Simulation summary

Formula  Space group  System  Method  Remark  Result
ZrNCl  -  O substituting for N in a sheet, 1 in 8  DFT-PBEsol  doubtful  net spin moment of the cell 0.333 μB; largest spin moment on one atom 0.023 μB
Sb$_2$SeTe$_2$  Pnma  neutral antisite Sb on the Se sublattice, supercell size: 40 atoms  DFT (LDA)  doubtful: the moment doesn't fit the electron count, so bands are partly filled on this k-mesh  net spin moment of the cell 0.673 μB; largest spin moment on one atom 0.485 μB
Cd$_4$HgS$_3$Se$_2$  Cm  Cu substitutional on Cd (next to 4 Se), sublattice concentration 1/12  mBEEF  doubtful: the moment doesn't fit the electron count, so bands are partly filled on this k-mesh  net spin moment of the cell 0.556 μB; largest spin moment on one atom 0.204 μB
YInAl$_6$N$_8$ (yttrium indium aluminum nitride)  Pm  neutral N-site vacancy (site 2 of 8), supercell size: 32 atoms  TASK  -  net spin moment of the cell 1 μB; largest spin moment on one atom 0.113 μB
AgP2BiS6  P-1  Ti substituting for Bi, 1 in 4  DFT-r2SCAN  -  net spin moment of the cell 1 μB; largest spin moment on one atom 0.857 μB
epsilon-indium(II) selenide  P$\bar{6}$m2  Zr substitutional on In (site 1 of 2), sublattice concentration 1/16  r2SCAN+rVV10  doubtful: the moment doesn't fit the electron count, so bands are partly filled on this k-mesh  net spin moment of the cell 0.778 μB; largest spin moment on one atom 0.353 μB
Al$_2$AsP  P1  Si substitutional on As (site 4 of 4), sublattice concentration 1/8  DFT (LDA)  doubtful: the moment doesn't fit the electron count, so bands are partly filled on this k-mesh  net spin moment of the cell 0.545 μB; largest spin moment on one atom 0.188 μB
Al$_3$As$_2$In$_3$P$_4$  P3m1  neutral P-site vacancy (site 2 of 4), supercell size: 36 atoms  r2SCAN+D3(BJ)  doubtful: the moment doesn't fit the electron count, so bands are partly filled on this k-mesh  net spin moment of the cell 0.875 μB; largest spin moment on one atom 0.117 μB
Cd$_3$S$_2$Te$_2$Zn  Pmm2  neutral Cd-site vacancy (next to 4 Te), supercell size: 32 atoms  DFT-PBEsol  doubtful  net spin moment of the cell 0.221 μB; largest spin moment on one atom 0.035 μB
SrCrF$_4$ (strontium chromium fluoride)  I4/mcm  S substitutional on F, sublattice concentration 1/16  DFT-PBEsol  -  net spin moment of the cell 15 μB; largest spin moment on one atom 3.145 μB
As$_5$BGa$_2$In$_2$  Cm  neutral native In interstitial, supercell size: 50 atoms  DFT-PBEsol  doubtful  net spin moment of the cell 0.322 μB; largest spin moment on one atom 0.016 μB
Sb$_4$Se$_3$Te$_3$  -  Pb substitutional on Sb (site 2 of 4) in a sheet, sublattice concentration 1/8  TPSS  doubtful: the moment doesn't fit the electron count, so bands are partly filled on this k-mesh  net spin moment of the cell 0.725 μB; largest spin moment on one atom 0.059 μB
NaLiTe (sodium lithium telluride)  P$\bar{6}$2m  As substitutional on Te (next to 6 Li and 3 Na), sublattice concentration 1/9  N12  doubtful  net spin moment of the cell 0.251 μB; largest spin moment on one atom 0.041 μB
double perovskite strontium aluminum tantalate  -  Pb substitutional on Ta, sublattice concentration 1/4  DD-RSH-CAM  doubtful  net spin moment of the cell 1 μB
F$_4$La$_2$S$_2$Sr  I4/mmm  As substitutional on S, sublattice concentration 1/8  r2SCAN+D3(BJ)  -  net spin moment of the cell 1 μB; largest spin moment on one atom 0.583 μB
corundum-type In2O3  R-3c  Li substituting for In, 3.57% Li  DFT-PBEsol  -  net spin moment of the cell 2 μB; largest spin moment on one atom 0.163 μB